DFT results

PBEsol ΔSCF on r2SCAN geometries run on hexagonal La₂O₃, Sb_La, charge 0, atom: Sb with 4 O at 2.05 to 2.14 Å, part of the defect (remark: such values missed their lab check, which had only other elements) finished: core-level Sb 3d binding-energy shift (relative to Sb on La's site at charge +2) = -0.60 eV
HSE06 ΔSCF on r2SCAN geometries run on baddeleyite (ZrO₂), Sb_Zr, charge -1, atom: Sb with 7 O at 2.04 to 2.60 Å, part of the defect (remark: such values missed their lab check, which had only other elements) finished: core-level Sb 3d binding-energy shift (relative to Sb on Zr's site at charge +1) = -1.88 eV
r2SCAN ΔSCF run on HfSiO₄ [I4₁/amd], Sb_Hf, charge -1, atom: Sb with 8 O at 2.24 to 2.42 Å, part of the defect (remark: such values missed their lab check, which had only other elements) finished: core-level Sb 3d binding-energy shift (relative to Sb on Hf's site at charge +1) = -2.89 eV, initial-state part of the Sb 3d shift (relative to Sb on Hf's site at charge +1) = -3.23 eV, final-state (screening) part of the Sb 3d shift (relative to Sb on Hf's site at charge +1) = 0.34 eV
HSE06 ΔSCF on r2SCAN geometries run on cubic BAs [F-43m], Sb on B's site, charge 0, atom: Sb with 4 As at 2.51 to 2.66 Å, part of the defect (remark: such values missed their lab check, which had only other elements) finished: core-level Sb 3d binding-energy shift (relative to Sb on B's site at charge +2) = -1.90 eV